Calculated properties

Q: What does HSE06 + SOC give for the GaAs–In₀.₁₂₅Al₀.₆₈₇₅Ga₀.₁₈₇₅P heterointerface (substrate: GaAs(110))?
A: The E_c(In₀.₁₂₅Al₀.₆₈₇₅Ga₀.₁₈₇₅P) - E_c(GaAs) is 0.000609 eV, the E_v(GaAs) - E_v(In₀.₁₂₅Al₀.₆₈₇₅Ga₀.₁₈₇₅P) is 0.765 eV, the calculated band gap of GaAs is 1.30 eV and the calculated band gap of In₀.₁₂₅Al₀.₆₈₇₅Ga₀.₁₈₇₅P is 2.07 eV.

Q: What does HSE06 + SOC give for the HgₓZn₁₋ₓS (x = 0.4375)–Zn₀.₅Cd₀.₁₂₅Mg₀.₃₇₅S₀.₇₅Se₀.₁₂₅Te₀.₁₂₅ heterointerface (substrate: GaAs(001))?
A: The E_c(Zn₀.₅Cd₀.₁₂₅Mg₀.₃₇₅S₀.₇₅Se₀.₁₂₅Te₀.₁₂₅) - E_c(Hg₀.₄₃₇₅Zn₀.₅₆₂₅S) is 0.952 eV, the E_v(Hg₀.₄₃₇₅Zn₀.₅₆₂₅S) - E_v(Zn₀.₅Cd₀.₁₂₅Mg₀.₃₇₅S₀.₇₅Se₀.₁₂₅Te₀.₁₂₅) is -0.00980 eV, the calculated band gap of Hg₀.₄₃₇₅Zn₀.₅₆₂₅S is 1.71 eV and the calculated band gap of Zn₀.₅Cd₀.₁₂₅Mg₀.₃₇₅S₀.₇₅Se₀.₁₂₅Te₀.₁₂₅ is 2.66 eV.

Task: estimate the a dielectric-dependent hybrid + SOC result for CaHfO3/LaGa0.25Sc0.75O3 on SrTiO3(001) (remark: this method failed a lab check: barrier for electrons).
Answer: E_c(LaGa₀.₂₅Sc₀.₇₅O₃) - E_c(CaHfO₃) 0.156 eV

Task: estimate the HSE06 + SOC result for the InₓGa₁₋ₓP (x = 0.125)–InₓGa₁₋ₓP (x = 0.5) heterointerface (substrate: In₀.₁₂₅Ga₀.₈₇₅P(001)).
Answer: E_c(In₀.₅Ga₀.₅P) - E_c(In₀.₁₂₅Ga₀.₈₇₅P) -0.0618 eV, E_v(In₀.₁₂₅Ga₀.₈₇₅P) - E_v(In₀.₅Ga₀.₅P) -0.146 eV, calculated band gap of In₀.₁₂₅Ga₀.₈₇₅P 2.19 eV and calculated band gap of In₀.₅Ga₀.₅P 1.98 eV

Task: estimate the HSE06 + SOC result for In0.5Ga0.5As0.5P0.5/In0.5Ga0.5P on GaAs(001).
Answer: E_c(In₀.₅Ga₀.₅P) - E_c(In₀.₅Ga₀.₅As₀.₅P₀.₅) 0.258 eV, E_v(In₀.₅Ga₀.₅As₀.₅P₀.₅) - E_v(In₀.₅Ga₀.₅P) 0.362 eV, calculated band gap of In₀.₅Ga₀.₅As₀.₅P₀.₅ 1.32 eV and calculated band gap of In₀.₅Ga₀.₅P 1.94 eV

Task: estimate the HSE06 + SOC result for the GaAs–In₀.₁₂₅Al₀.₃₁₂₅Ga₀.₅₆₂₅As heterointerface (substrate: GaAs(001)).
Answer: E_c(In₀.₁₂₅Al₀.₃₁₂₅Ga₀.₅₆₂₅As) - E_c(GaAs) 0.150 eV, E_v(GaAs) - E_v(In₀.₁₂₅Al₀.₃₁₂₅Ga₀.₅₆₂₅As) 0.116 eV, calculated band gap of GaAs 1.30 eV and calculated band gap of In₀.₁₂₅Al₀.₃₁₂₅Ga₀.₅₆₂₅As 1.57 eV

Task: estimate the HSE06 + SOC result for the GaAs₁₋ₓSbₓ (x = 0.25)–AlAs₁₋ₓSbₓ (x = 0.25) heterointerface (substrate: AlAs₀.₇₅Sb₀.₂₅(110)).
Answer: E_c(AlAs₀.₇₅Sb₀.₂₅) - E_c(GaAs₀.₇₅Sb₀.₂₅) 0.327 eV, E_v(GaAs₀.₇₅Sb₀.₂₅) - E_v(AlAs₀.₇₅Sb₀.₂₅) 0.507 eV, calculated band gap of GaAs₀.₇₅Sb₀.₂₅ 0.790 eV and calculated band gap of AlAs₀.₇₅Sb₀.₂₅ 1.62 eV

Q: What does HSE06 + SOC give for the GaSb–Cd₀.₈₁₂₅Mg₀.₁₈₇₅S₀.₄₃₇₅Se₀.₅₆₂₅ heterointerface (substrate: GaSb(110)) (remark: this method failed a lab check: barrier for electrons)?
A: The E_c(Cd₀.₈₁₂₅Mg₀.₁₈₇₅S₀.₄₃₇₅Se₀.₅₆₂₅) - E_c(GaSb) is -0.577 eV.